Simulation summary

alpha-quartz germanium(IV) oxide (space group No. 152), Cd dopant on a Ge site
functional: HSE06
lowest charge state that is stable: -2 e

Pb2ZrTiO6 (space group R3m), Ni on Ti's site
functional: HSE06
remark: a charge may not be stable; the carriers may be the host's own; a further charge may be stable; this method missed its lab check
lowest charge state that is stable: -4 e

Al4Sb3As (space group P-43m), Pb on Al's site, an ordered alloy
functional: r²SCAN+rVV10 with HSE06 band edges
remark: a charge may not be stable; this method missed its lab check
lowest charge state that is stable: -1 e

zinc-blende ZnS, Er dopant on a Zn site
functional: DD-RSH-CAM
remark: a charge may not be stable; a further charge may be stable; this method missed its lab check
lowest charge state that is stable: -1 e

B1 lead monoselenide, Cr interstitial defect
functional: r²SCAN+rVV10 with HSE06 band edges
remark: a lower state may be missing; a further charge may be stable; this method missed its lab check
lowest charge state that is stable: 0.00 e

IGZO (space group No. 160), Au interstitial defect
functional: r²SCAN with HSE06 band edges
remark: a further charge may be stable; a lower state may be missing
lowest charge state that is stable: 0.00 e

Al7BN8 (space group Cm), interstitial K, an ordered alloy
functional: r²SCAN with HSE06 band edges
remark: a lower state may be missing; the guest may have taken a host atom's site; the carriers may be the host's own; a further charge may be stable
lowest charge state that is stable: 0.00 e

ferroelectric lithium metaniobate, Ag dopant on a Nb site
functional: r²SCAN with HSE06 band edges
remark: a further charge may be stable
lowest charge state that is stable: -4 e

BiSbTe3 (space group No. 10), Pd dopant on a Bi site, chemically ordered alloy
functional: r²SCAN+rVV10 with HSE06 band edges
remark: a charge may not be stable; a further charge may be stable; this method missed its lab check
lowest charge state that is stable: -3 e

Ga3AlP4 (space group No. 215), Ru dopant on a Ga site, chemically ordered alloy
functional: r²SCAN with HSE06 band edges
remark: a charge may not be stable
lowest charge state that is stable: -2 e

Bi3SbTe6 (space group No. 166), Ta interstitial defect, chemically ordered alloy
functional: r²SCAN+rVV10 with HSE06 band edges
remark: a lower state may be missing; a further charge may be stable; this method missed its lab check
lowest charge state that is stable: 0.00 e

Mg3CdTe4 (space group No. 215), Pb dopant on a Mg site, chemically ordered alloy
functional: r²SCAN+rVV10 with HSE06 band edges
remark: a further charge may be stable
lowest charge state that is stable: 0.00 e

MgZnO2 (space group Pmc21), Na on Zn's site, an ordered alloy
functional: HSE06
remark: a further charge may be stable; not checked against measurements
lowest charge state that is stable: -1 e

zinc telluride (space group No. 216), Pb dopant on a Zn site
functional: DD-RSH-CAM
remark: a charge may not be stable; a further charge may be stable
lowest charge state that is stable: -2 e

rhombohedral lanthanum aluminium oxide (space group No. 167), Zr dopant on a La site
functional: r²SCAN with HSE06 band edges
remark: a charge may not be stable; this method missed its lab check
lowest charge state that is stable: -1 e

MgZn7Se8 (space group F-43m), Nb on Mg's site, an ordered alloy
functional: HSE06
lowest charge state that is stable: 0.00 e